Computed values

compound; space group; case; method; remark; result
Si(100)-(2×1) passivated with one Br per dimer atom (two per dimer); -; etch step (*Si)2(*SiBr)SiBr + H(g) → (*Si)(*SiBr)SiHBr + *Si• (H• breaking the Si-Si back bond), 1.18 nm² cell; transition-state theory on HSE06-D3(BJ)//r2SCAN+rVV10 with a ωB97M-V cluster correction; "r2SCAN+rVV10 missed its lab check on barriers; semilocal DFT tends to lower or remove radicals' barriers; the saddle may be that of another motion"; "log10 of the rate of crossing the barrier in s⁻¹ (from the gas at 1 Torr, per free site, 25 °C) 3.4; log10 of the rate of crossing the barrier in s⁻¹ (from the gas at 1 Torr, per free site, 250 °C) 4.2; log10 of the rate of crossing the barrier in s⁻¹ (from the gas at 1 Torr, per free site, 600 °C) 4.6"
Mg segregated at the Σ9 (114)[11̄0] symmetric tilt grain boundary in bcc W; -; substituting for W 2.1 Å from the boundary plane, one solute atom per 0.85 nm²; r2SCAN meta-GGA; this method missed its lab check; segregation energy from a substitutional site in bulk W (negative if bound) -0.09 eV
atomic H adsorbed on Rh(111) precovered with 1.9 (MeCp) per nm²; -; 1.57 nm² cell; rev-vdW-DF2; "this method missed its lab check on clean surfaces; the clean surface's cell may differ in width"; change in adsorption energy from the clean surface (positive if weaker) 0.03 eV
the reaction Mo(NH2)(HI)I3* → Mo(NH2)I3* + HI* on Mo/N-terminated β-Mo2N(001); -; -; harmonic transition-state theory on r2SCAN+rVV10//rev-vdW-DF2; "the same calculation in rev-vdW-DF2 missed its lab check on barriers; the program warned about an electronic state; may include the slab's own magnetism; only an estimate, as no saddle converged"; "log10 of the forward rate constant in s⁻¹ (200 °C) 13.0; log10 of the forward rate constant in s⁻¹ (300 °C) 13.1; log10 of the forward rate constant in s⁻¹ (400 °C) 13.1"
4H-carborundum; -; S-N pair (S_C–N_C), 4H polytype, charge 0, spin 1/2, on the hexagonal site of C and the quasi-cubic site of C, about Cs symmetry, nucleus: Si with 4 C at 1.88 to 1.90 Å, 2.75 Å from the atom with the most spin, mean of 2 alike; r2SCAN on HSE06 geometries; "probably depends on the cell's size; the isotropic part lacks core polarization"; "isotropic ²⁹Si hyperfine coupling a -9.52 MHz; axial ²⁹Si hyperfine coupling b (A∥ = a + 2b) -1.80 MHz"
bare Pt(111); -; ordered monolayer of the phosphonic acid C11H23O3P (R-PO(OH)2 → RPO3H* + ½ H2, R = undec-10-enyl); r2SCAN+rVV10 on rev-vdW-DF2 geometries; "this kind of calculation missed its lab check; at one density or more, includes a rearrangement of the surface"; packing density with the lowest energy per molecule (out of 3.75, 4.28 and 5) 5.00 molecules/nm²
zinc blende GaN with Mg on 6.25% of the cation sites and Mo on 2.08% of the cation sites; -; stress-free, one quasi-random Ga44Mg3MoN48 cell; r2SCAN+rVV10; -; "effective coordination number of N 3.9; mean bond length of N 1.948 Å"
H-occupied O vacancy in amorphous In-W oxide with In:W = 14:1; -; charge -1, with H bonded to In at 1.80 Å, In at 2.02 Å, and 2.49 Å from the nearest O; r2SCAN meta-GGA; "a learned potential made the glass; this method's wavenumbers just missed their lab check"; "highest harmonic wavenumber of H 1537 cm-1; Bader charge of H -0.39 e"
Zn₄SeS₃; P4̄3m, cubic; C dopant on a Se site, an ordered alloy; DD-RSH-CAM; -; emission width at 300 K (hole capture at charge -2) 0.45 eV
clean (0001) surface of ruthenium; -; one impact of a neutral 50 eV Ar atom, incident along the normal, on a line that passes 1.49 Å from Ru at the top and 1.54 Å from Ru at the top, slab at 0 K, depths below the host's highest atom, negative above it; r2SCAN molecular dynamics; one trajectory, not a mean; "depth of the projectile (at 0.8 fs) -3.82 Å; depth of the projectile (at 5 fs) -3.17 Å; depth of the projectile (at 9.2 fs) -2.52 Å; depth of the projectile (at 13.4 fs) -1.87 Å; depth of the projectile (at 17.8 fs) -1.22 Å; depth of the projectile (at 22.7 fs) -0.59 Å"
Ni deposition on the (111) face of Ni via thermal ALD half-cycles of Ni(acac)2 and H₂O; -; doses: 10 Pa for 2 s then 100 Pa for 10 s, with 5 s purges, acac: acetylacetonate; a mean-field microkinetic model on rev-vdW-DF2 (worse than guessing on published processes); "this model missed its lab check; may miss an oxide, with no Hubbard U; the model has no sink for the precursor's carbon, so any that stays limits growth; no sign that the precursor is stable; rests on which adsorbates are assumed to crowd each other; the precursor may go on decomposing, so the real window may end far lower; the film may be impure"; highest temperature of the ALD window (scanned from 50 to 400 °C) 400 °C
monoclinic (P21/c) HfO2 with Al on 6.25% of the cation sites and H on 3.12% of the anion sites; -; stress-free, one quasi-random Hf30Al2O62H2 cell; DFT-LDA; not checked against measurements; mean optical permittivity 4.92
IrSi; Pnma; Ga migration by the vacancy mechanism, on Si's site, paired with a vacancy of Si, axes b < a < c, rich limits set by the pure elements or spontaneous vacancies, ignoring other compounds; r2SCAN meta-GGA; "this method missed its lab check; diffusion in real samples may be far faster"; "activation energy of diffusion with equilibrium vacancies (Ir-rich) 3.07 eV; activation energy of diffusion with equilibrium vacancies (Si-rich) 4.54 eV"
ditantalum carbide; P3̄m1, trigonal; V_C–N complex, N next to 6 Ta, including the vacancy's formation, N taken from NH3 with release of H2, removed C referred to the pure element; r2SCAN meta-GGA; not checked against measurements; "solution energy (without zero-point energy) 0.21 eV; solution energy (with zero-point energy) -0.21 eV"
step Al(CH₃CH(CH₂)CH₃)2(EtCp)* ⟶ Al(CH₃CH(CH₂)CH₃)2* + (EtCp)* over Al-terminated NiAl(100); -; -; rev-vdW-DF2; "this method missed its lab check; the path may not begin at the reactant's pose; further bonds break past the saddle"; energy of the transition state relative to the gas-phase reactant -2.30 eV
regular As-As bond with added 2 F near the interface of Al₂O₃ on As-terminated GaAs(001); -; 1.0 Å into the GaAs from interface 1, the upper As-terminated (001) face of GaAs against Al2O3; HSE06 hybrid DFT; "one site in one model; not checked against measurements"; binding energy (positive if bound) relative to 2 free F atoms (charge 0 before and after) 8.43 eV
GaN(101̄0) with one OH on each top Ga and one H on each top N, after 4.1 OH per nm² are replaced by F; -; removal of one surface atom as GaF3(g), 0.99 nm² cell; rev-vdW-DF2//r2SCAN+rVV10; "not checked against measurements; an upper bound"; removal energy (at the easiest site found, with any ligands taken from the surface) 6.29 eV
hafnium zirconate; Pc, monoclinic; Ti-N pair (Ti_Hf–N_O), an ordered alloy, in its lowest form at each charge; HSE06 hybrid DFT; not checked against measurements; "change in formation energy at a hydrostatic volume change of -1.5% (charge -1, Fermi level at the valence band top) -32 meV; change in formation energy at a hydrostatic volume change of +1.5% (charge -1, Fermi level at the valence band top) 15 meV; change in formation energy at -2% biaxial strain in the (001) plane (charge -1, Fermi level at the valence band top) -137 meV; change in formation energy at +2% biaxial strain in the (001) plane (charge -1, Fermi level at the valence band top) -1 meV; change in formation energy at -1% strain under uniaxial stress along [100] (charge -1, Fermi level at the valence band top) -26 meV; change in formation energy at +1% strain under uniaxial stress along [100] (charge -1, Fermi level at the valence band top) 10 meV"
alpha-aluminium oxide; -; Ga-Cl pair (Ga_Al–Cl_O), charge +2, spin 1/2, about C1 symmetry, nucleus: Al with 6 O at 1.81 to 2.02 Å, 1.86 Å from the atom with the most spin; DD-PBE0 on HSE06 geometries; the sign means little, as η is near 1; quadrupole coupling eQVzz/h of ²⁷Al -3.23 MHz
gaseous TiCl2Br2; -; name: dibromodichlorotitanium; binary-encounter-Bethe (BEB) theory on G0W0 levels//ωB97X-D3(BJ); not checked against measurements; "total electron-impact ionization cross section at 12 eV 0.309 Å²; total electron-impact ionization cross section at 15 eV 3.03 Å²; total electron-impact ionization cross section at 20 eV 7.75 Å²; total electron-impact ionization cross section at 30 eV 13.5 Å²; total electron-impact ionization cross section at 50 eV 17.6 Å²; total electron-impact ionization cross section at 70 eV 18.2 Å²"
amorphous In-Ga-Zn oxide (In:Ga:Zn = 3:2:1); -; "In atom (bonded to 5 O; 3.70 Å from the defect) at an O vacancy (charge 0; the missing O was bonded to 1 In, 1 Ga and 1 Zn; nearest metals Zn at 1.6 Å, Ga at 1.6 Å, In at 2.2 Å, Ga at 3.2 Å and Ga at 3.7 Å)"; HSE06 on r2SCAN geometries; "such values missed their lab check, which had only other elements; a learned potential made the glass"; quadrupole coupling C_Q of ¹¹⁵In -120 MHz
reaction Si3H8* → SiH3SiH2* + SiH3* on Si-terminated PtSi(011) (axes b < a < c) precovered with 5.1 F per nm²; -; 1.58 nm² cell; r2SCAN+rVV10//rev-vdW-DF2; "the same calculation in rev-vdW-DF2 missed its lab check on clean surfaces' barriers; the barrier may be too high, as the path starts above the reactants' lowest state; the surface itself rearranges; the layer rearranges into a higher form than its reference, and a lower one may exist"; "reverse activation barrier from the separately adsorbed products 4.21 eV; energy of the transition state relative to the gas-phase reactant 3.17 eV"
clean InP(001)-2×4 with heterodimers; -; "reaction H2Se(g) → SeH* + H* (dissociative adsorption; SeH goes to the In atom and H to the P atom) at the two atoms of one dimer (bare In and bare P), 2.77 nm² cell"; r2SCAN+rVV10; this method missed its lab check on barriers; "activation barrier (from the adsorbed state) 0.15 eV; transition-state energy (relative to the separated reactants) -0.41 eV; reverse barrier 0.98 eV"
rearranged form of amorphous Si3N4 with NH2 and NH, then modified (added HCl: 6.9 per nm²); -; recoil ejection of SiCl2 from the surface, kick along the outward normal to the group SiCl2 as a whole, which has 2 Si-N bonds to the surface and whose Si lies 4.09 Å below the highest atom, 1.16 nm² cell at 0 K; HSE06 on r2SCAN geometries; "not checked against measurements; a learned potential made the glass"; frozen-atom removal energy (to take neutral SiCl2 far away with every atom frozen) 8.19 eV
gaseous AsOBr2; -; name: dibromooxoarsenic; G0W0@ωB97X-D3(BJ)//ωB97X-D3(BJ); not checked against measurements; "binding energy of occupied level 13 (counted from the highest, with levels of like energy grouped) 14.5 eV; binding energy of occupied level 14 (counted from the highest, with levels of like energy grouped) 14.6 eV; binding energy of occupied level 15 (counted from the highest, with levels of like energy grouped) 18.8 eV; binding energy of occupied level 16 (counted from the highest, with levels of like energy grouped) 19.3 eV; binding energy of occupied level 17 (counted from the highest, with levels of like energy grouped) 24.7 eV; binding energy of occupied level 18 (counted from the highest, with levels of like energy grouped) 25.4 eV"
bare tetragonal SrTiO3(001), SrO-ended; -; etch step PF3(g) → F (on 3 Sr and 1 Ti) + PF2 (on 1 O and 2 Sr), with the surface's Ti-O, Sr-O and Sr-O parted (PF3 breaking its P-F bond), 1.21 nm² cell; HSE06-D3(BJ)//r2SCAN+rVV10; "not checked against measurements; the path starts from an adduct; the saddle covers only a later part of the step; the saddle may be that of another motion"; "activation barrier (from the start of the path) 0.04 eV; transition-state energy (relative to the separated reactants) -2.84 eV; overall barrier (largest rise from any state to a later one) 0.04 eV"
added iridium atom in borosilicate glass with B:Si = 4:15; -; charge -1, Fermi level at mid-gap, mean over cells' lowest sites; DD-PBE0 on r2SCAN geometries; "not checked against measurements; the glass is a bond-switching model"; solution energy (against a free Ir atom) 1.03 eV
Zr/1H-MoTe₂ free-standing monolayer with one Te2 double vacancy, both Te atoms of a column removed (one Zr atom); -; -; rev-vdW-DF2 on r2SCAN+rVV10 geometries; "not checked against measurements; leaving the opening costs more; at its deepest site the atom has taken the place of one Mo, which it pushed off"; barrier to pass through the sheet from its deepest site 0.93 eV
cubic boron nitride; -; vacancy-Be pair (V_N–Be_B), charge -1, spin 1/2, about Cs symmetry, nucleus: B with 3 N at 1.54 to 1.57 Å, with the most spin; r2SCAN on HSE06 geometries; -; "quadrupole coupling eQVzz/h of ¹¹B -1.03 MHz; net spin on the atom (in its Voronoi cell) 0.527 electrons"
non-crystalline In–Ga–Zn oxide with [In]:[Ga]:[Zn] = 5:1:3; -; "In atom (neighbours O at 2.11, 2.16, 2.17, 2.18, 2.29 and 2.30 Å; nearest metal Zn at 3.25 Å; 5.13 Å from the defect) at an O vacancy with one H 2.3 Å away (charge 0; as H on metal; the missing O was bonded to 3 In and 1 Zn; the metals nearest to the vacant site are In at 1.9 Å, In at 2.0 Å, In at 2.7 Å, Zn at 2.7 Å and In at 3.4 Å)"; LAK on r2SCAN geometries; "a learned potential made the glass; the structure isn't a minimum in HSE06; this form is never the stable one in HSE06"; "net s spin on the atom (in its PAW sphere) 0.002 electrons; net p spin on the atom (in its PAW sphere) 0.002 electrons; net d spin on the atom (in its PAW sphere) 0.001 electrons"
trimolybdenum silicide; Pm3̄n, cubic; interstitial Pt; optB86b-vdW on r2SCAN geometries; "not checked against measurements; a lower, disordered structure isn't counted"; solution energy (against bulk Pt) 5.51 eV
monoclinic hafnium dioxide; P2₁/c, monoclinic; Ta-Sr pair (Ta_Hf–Sr_Hf), charge -2, spin 1/2, about C1 symmetry, nucleus: Hf with 7 O at 2.05 to 2.23 Å, 3.4 Å from the atom with the most spin; HSE06 hybrid DFT; "hardly checked against measurements for such a metal; the isotropic part lacks core polarization"; "isotropic ¹⁷⁷Hf hyperfine coupling a 18.9 MHz; axial ¹⁷⁷Hf hyperfine coupling b (A∥ = a + 2b) -0.33 MHz"